Calculated properties

4H-CSi (P6_3mc, no. 186), (Mg_Si–P_C) defect complex, 4H polytype, charge 0, Cs but nearly C3v symmetry, local vibrational mode: the highest of 4, mostly of atoms other than the defect's Mg / DFT-r2SCAN (remark: may lie within the host's longitudinal optical band) / kinetic energy distribution (KED) fraction for one carbon atom 2.02 Å from the defect's magnesium: 0.35 / kinetic energy distribution (KED) fraction for one carbon atom 2.03 Å from the defect's magnesium: 0.27
V_In near the Al2O3/In0.5Ga0.5As(110) interface, distance 7.0 Å into In0.5Ga0.5As from interface 2, (110) lower face of In0.5Ga0.5As meeting Al2O3, site coordinated by 4 As / HISS (remark: one site in one model; the same calculation in HSE06 missed its lab check) / Fermi level position above the In0.5Ga0.5As VBM where the stable charge state changes between -2 and -3: 0.75 eV
the reaction NH3* → NH2* + H* on Ru(0001) precovered with 1.9 (MeCp) per nm², 1.59 nm² cell / rev-vdW-DF2 (remark: this method missed its lab check on clean surfaces' barriers; the clean surface's cell may differ in width) / ETS(covered) − ETS(clean), both relative to the gas phase: 0.18 eV
amorphous InGaZn4O7 capped with amorphous Al2O3, Zn atom (bonded to 1 N at 1.88 Å and 2 O at 1.96 to 2.11 Å; bonded to the added N; 2.8 Å into the amorphous InGaZn4O7 from the interface) at an O vacancy with added N (charge -1; 2.1 Å into the amorphous InGaZn4O7 from the interface) in a stack / PBEsol ΔSCF on HSE06 geometries (remark: atoms' shifts narrowly missed their lab check; one small model of the interface) / Zn 2p CLS vs. mean BE inside defect-free a-InGaZn4O7: -0.33 eV / Zn 2p core-level shift in the initial-state approximation, relative to the average for atoms inside the amorphous InGaZn4O7 in the absence of the defect: -0.15 eV / Zn 2p CLS, screening part (ref. mean line inside defect-free a-InGaZn4O7): -0.18 eV
bare a-Al2O3, C atom (in C2H5Zn; bonded to 3 H and C) of reacted ZnEt2 (split into C2H5Zn (on O) and C2H5 (on Al)), θ = 0.90 nm⁻² / r2SCAN ΔSCF on r2SCAN+rVV10 geometries (remark: not checked against measurements; one small patch, and a learned potential made the glass; other products may be lower) / C 1s XPS binding-energy shift relative to C bonded to 3 H and C in gaseous diethylzinc (DEZ): -0.24 eV / initial-state part of the C 1s shift (relative to C bonded to 3 H and C in gaseous ZnEt2): 0.59 eV / final-state contribution to the C 1s core-level binding-energy shift relative to C bonded to 3 H and C in gas-phase ZnEt2: -0.83 eV
dissociation of adsorbed HCOOH into adsorbed HCO and adsorbed OH on Ir(111) bearing 1.9 acetylacetonate ligands per nm², 1.61 nm² cell, acac: acetylacetonate / r2SCAN+rVV10//rev-vdW-DF2 (remark: the same calculation in rev-vdW-DF2 missed its lab check on clean surfaces' barriers; the clean surface's cell may differ in width) / ETS(covered) − ETS(clean), both relative to the gas phase: -0.08 eV
ScAl (Pm-3m), free-standing 2.39 nm thick (110) film, 10 atomic layers, 300 K, current along [001], by projection on atomic spheres / DFT-r2SCAN / layer-resolved ballistic conductance fraction (layer 1 from the top, mixed Al–Sc plane): 12.3 % / layer-resolved ballistic conductance fraction (layer 2 from the top, mixed Al–Sc plane): 12.1 % / layer-resolved ballistic conductance fraction (layer 3 from the top, mixed Al–Sc plane): 9.3 % / layer-resolved ballistic conductance fraction (layer 4 from the top, mixed Al–Sc plane): 7.7 % / layer-resolved ballistic conductance fraction (layer 5 from the top, mixed Al–Sc plane): 8.6 %
a-InZnO (In:Zn = 1:2), Zn atom (bonded to 4 O; 3.10 Å from the defect) at an O vacancy (charge +2; the missing O was bonded to 2 In and 2 Zn; nearest metals Zn at 2.2 Å, In at 2.5 Å, In at 2.6 Å, Zn at 2.7 Å and Zn at 3.1 Å) / DFT-r2SCAN (remark: such values missed their lab check; a learned potential made the glass; the sign means little, as η is near 1) / electric quadrupole interaction constant C_Q(⁶⁷Zn): 16.9 MHz / η (EFG): 0.95
Nb4N3 (I4/mmm), Ta on Nb's site, the lowest of the inequivalent sites / PBEsol on r2SCAN geometries (remark: not checked against measurements) / solution energy of Ta relative to bulk Ta and bulk Nb: 0.08 eV
substitution step from [ReO3(OH)(H2O)] + C2H4O2 to [ReO3(C2H4O2)(OH)] + H2O in water, ligand, in any protonation state: acetate / LC-ωPBE-D3(BJ)/SMD//B3LYP-D4 with no outer waters (remark: not checked against measurements, and ωB97M-V/SMD's mean absolute error on binding constants is 9.3 log units) / logarithmic equilibrium constant log K at 25 °C: -1.7
a-InZnO (In:Zn = 1:5), Zn atom (bonded to 4 O; 2.40 Å from the defect) at interstitial H (charge -1; as H on metal; nearest metals Zn at 1.6 Å, Zn at 1.7 Å, Zn at 2.4 Å, Zn at 2.5 Å and In at 3.1 Å) / DFT-r2SCAN (remark: such values missed their lab check; a learned potential made the glass; usually not the lowest form at this charge) / electric quadrupole interaction constant C_Q(⁶⁷Zn): -26.3 MHz / η (EFG): 0.11
a-SiO2 terminated by OH at an areal density of 4.1 nm⁻², band of the rock of CH3 bonded to C (mixed with the twist of CH2 bonded to C and Si; wag of CH2 bonded to C and Si; the higher in wavenumber of 2 such; one mode per cell) at the reacting site before the step O-H* + O-Si(nPr)Cl2* → (O)2Si(nPr)Cl* + HCl (earlier: Si(nPr)Cl3 binds at O-H and loses Cl as HCl), simulation cell of 1.5 nm² / DFT-PBEsol (remark: such values missed their lab check in r2SCAN+rVV10; one small patch, and a learned potential made the glass) / band position (harmonic approximation): 1176 cm-1
a-InGaZnO (In:Ga:Zn = 5:1:3), In atom (with a share of the trapped electrons; neighbours O at 2.14, 2.19, 2.24 and 2.25 Å; nearest metal In at 2.91 Å; 2.26 Å from the defect) at an O vacancy holding one H (charge -1; as H on metal; the missing O was bonded to 2 In and 2 Zn; nearest metals Zn at 1.7 Å, Zn at 2.0 Å, In at 2.3 Å, In at 2.4 Å and Ga at 3.5 Å) / LAK on r2SCAN geometries (remark: such values missed their lab check, which had only other elements; a learned potential made the glass; it may ionize in a larger cell; metals trap two of the electrons, and in HSE06 such forms are almost never as stable as charge +1) / nuclear quadrupole interaction constant C_Q(¹¹⁵In): -220 MHz / η (EFG): 0.78
ordered Hf0.5Zr0.5O2 (Pc, no. 7), N_O, 2Hf+2Zr-coordinated O site (mean 2.19 Å), net spin polarization 1 μB in the 0 charge state and 0 μB in the -1 charge state, 0 state taken in its metastable configuration / DFT-r2SCAN (remark: one charge is never the lowest (negative U); this method missed its lab check) / trap level Et − Ev (1-/0): 0.86 eV / trap depth Ec − Et (1-/0): 3.60 eV
SrZrO3 (perovskite, 8 f.u. cell, 1 Na in place of Sr, 1 F in place of O), cell relaxed to zero stress, most favorable configuration found, in space group Pm, pseudocubic coordinate system with a ≤ b ≤ c / DFT-PBEsol (remark: the same calculation in r2SCAN+rVV10 missed its lab check; the cell is polar, so this may be a frozen ferroelectric's response; its force constants are noisier than usual) / polar soft-mode frequency ωSM along a: 197 cm-1 / frequency of the soft mode polarized along b: 208 cm-1 / wavenumber of the soft transverse optical phonon polarised along c: 107 cm-1 / fractional soft-mode contribution to ε_ion along a: 0.18 / proportion of the ionic dielectric response along b arising from the soft phonon: 0.13 / relative contribution of the soft mode to the lattice dielectric constant along c: 0.10
CoO2Pt(0001) surface (R-3m, no. 166), delafossite structure, 17.8 Å slab, relaxed in the 1×1 cell, cut between atomic planes 2.00 Å apart, with O outermost on one side and Pt on the other / DFT-r2SCAN (remark: r2SCAN probably overstates the clean faces' magnetism) / WF (on the side cut with O outermost): 7.77 eV / WF (on the side cut with Pt outermost): 5.59 eV
aqueous cleavage of the Si-O bond of SiH(SiH3)2-OH (a cluster model of silicon) by water (helped by H3PO4), 3 extra explicit H2O, [etchant] = 1 M, associative pathway / LC-ωPBE-D3(BJ)/SMD//B3LYP-D4 (remark: this method missed its lab check; the change with temperature is unreliable) / log10 of the pseudo-first-order Eyring rate constant per bond in s⁻¹ at 80 °C and 1 mol/L etchant: 2.9 / log10 of the pseudo-first-order Eyring rate constant per bond in s⁻¹ at 160 °C and 1 mol/L etchant: 2.8
rhombohedral perovskite AlLaO3, Sr_La, overall spin moment 2 μB when the defect charge is +1, 1 μB when it is 0 / DFT-HSE06 / trap level Et − Ev (0/1+): 0.12 eV / trap depth Ec − Et (0/1+): 5.35 eV
a-InGaO (In:Ga = 1:2), O atom (neighbours Ga at 1.80 Å (which has 4 O), Ga at 1.86 Å (5 O), In at 2.33 Å (6 O); 2.6 Å from the defect) at an O vacancy (charge 0; the missing O was bonded to 3 Ga; nearest metals Ga at 1.6 Å, Ga at 2.0 Å, Ga at 2.1 Å, In at 3.3 Å and Ga at 3.4 Å) / HSE06 ΔSCF on r2SCAN geometries (remark: not checked against measurements; a learned potential made the glass; includes a lasting rearrangement of the glass) / core-electron binding energy shift ΔCEBE of O 1s from the O mean in the defect-free film: -0.33 eV
zinc-blende GaAs (F-43m), Fe on Ga's site, net spin 5 μB at charge 0 and 4 μB at charge -1 / HISS / ΔQ (0/-1): 1.17 amu^½ Å / maximum displacement of any atom between the q = 0 and q = -1 geometries: 0.03 Å
a-InZnO (In:Zn = 1:3), Zn atom (neighbours O at 1.99, 2.03, 2.03 and 2.06 Å; nearest metal Zn at 2.78 Å; 2.34 Å from the defect) at interstitial H (charge +1; as a hydroxyl; nearest metals Zn at 2.3 Å, Zn at 2.4 Å, Zn at 2.5 Å, Zn at 2.8 Å and In at 3.3 Å) / DFT-r2SCAN (remark: such values missed their lab check; a learned potential made the glass; includes a lasting rearrangement of the glass) / electric quadrupole interaction constant C_Q(⁶⁷Zn): -10.8 MHz / η (EFG): 0.77
diamond cubic Si (Fd-3m), Pt on Si's site next to Te on Si's site, net spin 1 μB at charge +1 and 0 μB at charge 0 / DD-r2SCAN (remark: the spin is unsure) / trap level Et − Ev (0/1+): 0.62 eV / trap depth Ec − Et (0/1+): 0.52 eV
interstitial C near the interface of SiO2 on the polar faces of 4H-SiC (model 3), 4.8 Å into the amorphous SiO2 from interface 1, the Si face, (0001), of 4H-SiC against SiO2, bonded to 1 O + 1 Si at charge +2, bonded to 1 O + 2 Si at charge -2 / HISS (remark: one site in one model; includes a wider rearrangement of the stack; the defect moves or rebonds away from this site; its depth differs with its charge; the same calculation in HSE06 missed its lab check) / U_eff (q = +1): -1.04 eV / U_eff (q = 0): 3.58 eV
bare Cu2O (111) substrate, C atom (bonded to H, 2 C and Hf; one of 5 alike) of intact adsorbed HfCp(NMe2)3, θ = 0.81 nm⁻² / r2SCAN on r2SCAN+rVV10 geometries (remark: another termination may be more stable; the surface is metastable, as it has a lower form; partly dissociated, with a bond stretched by over 18%) / ground-state q_Bader(C): -0.16 e
a-InGaZnO (In:Ga:Zn = 2:1:3), O atom (bonded to 2 In and 1 Ga; 3.04 Å from the defect) at an O vacancy (charge +2; the missing O was bonded to 3 In and 1 Ga; nearest metals In at 2.2 Å, In at 2.3 Å, In at 2.5 Å, Ga at 2.6 Å and Ga at 3.1 Å) / DFT-r2SCAN (remark: not checked against measurements; a learned potential made the glass; without the cell's charged background, about 0.2 eV higher per unit of positive charge; with the core hole its sign may differ) / initial-state O 1s core-level binding energy shift relative to the O average in the defect-free film: -0.36 eV / O 1s binding energy shift without final-state effects, relative to the same atom in the absence of the defect: 0.06 eV
amorphous Ga-Zn oxide (Ga:Zn = 1:5), O atom (bonded to 1 Ga and 2 Zn; 3.58 Å from the defect) at an O vacancy holding one H (charge +1; as H on metal; the missing O was bonded to 1 Ga and 2 Zn; nearest metals Zn at 1.7 Å, Zn at 1.8 Å, Ga at 2.9 Å, Zn at 3.0 Å and Zn at 3.5 Å) / DFT-r2SCAN (remark: not checked against measurements; a learned potential made the glass; without the cell's charged background, about 0.2 eV higher per unit of positive charge; with the core hole its sign may differ) / initial-state O 1s core-level binding energy shift relative to the O average in the defect-free film: -0.18 eV / O 1s binding energy shift without final-state effects, relative to the same atom in the absence of the defect: 0.04 eV
B2Ta (P6/mmm, no. 191), migration of the Cl interstitial, fast-diffusion direction, little anisotropy, 1 bar Cl2 atmosphere, dilute-limit model excluding compound formation / RPBE + harmonic transition-state theory on rescaled r2SCAN geometries and vibrations (remark: not checked against measurements; the real crystal is probably full of vacancies, unlike this ideal one; the small cell strains the interstitial, raising its energy; the small cell strains the saddle, raising its energy) / log10 permeability in atoms/(m·s) at 100 °C: -144.3 / log10 permeability in atoms/(m·s) at 400 °C: -72.4 / log10 permeability in atoms/(m·s) at 800 °C: -39.0
CW (P-6m2, no. 187), Be_C, rich limits from the elemental reference phases or the onset of spontaneous vacancy formation, neglecting secondary compound phases / optB86b-vdW on r2SCAN geometries (remark: not checked against measurements) / Be impurity formation energy in the W-rich limit, referenced to bulk Be: 3.11 eV / Be impurity formation energy in the C-rich limit, referenced to bulk Be: 3.60 eV
RhSi (Pnma, no. 62), vacancy-assisted Pd migration, Rh sublattice, paired with V_Rh, lattice parameters b < a < c / PBEsol on r2SCAN geometries (remark: the same calculation in r2SCAN missed its lab check; an upper bound) / activation energy of diffusion at a fixed vacancy concentration: 2.87 eV
Cl-covered Ge(110), reaction GeCl2(g) + Cl* → GeCl3* (insertion in a surface bond) at a surface Ge atom, 1.36 nm² cell / rev-vdW-DF2//r2SCAN+rVV10 (remark: not checked against measurements; includes the strain of a crowded layer) / barrier height referenced to the adsorbed state: 1.11 eV / ETS − E(separated reactants): 0.62 eV / barrier for the reverse reaction: -0.03 eV / overall kinetic barrier (largest cumulative energy climb between any state and a later one): 1.15 eV
Nb atom dissolved interstitially in amorphous Ni50Ta50, atom relaxed after insertion at the largest voids, unweighted mean over sites / DFT-r2SCAN (remark: not checked against measurements; a learned potential made the glass) / solution energy relative to bulk Nb: 0.61 eV
perovskite (SrTiO3)_8 containing 4 substitutional Ba at Sr positions, one quasi-random cell, (110) film at 0% biaxial strain, space group Cc, pseudocubic axes a ≤ b, single domain at 0 K and fixed strain / DFT (LDA) (remark: the same calculation in r2SCAN+rVV10 missed its lab check; functionals disagree over twofold along one direction; for one orientation of the dopants; the cell is polar, so this may be a frozen ferroelectric's response; omits the quantum motion that keeps real SrTiO3 non-polar) / mean static relative permittivity: 228 / static relative permittivity along the film normal: 184 / a-axis static dielectric constant: 232 / b-axis static k value: 232 / static k value in the c direction: 222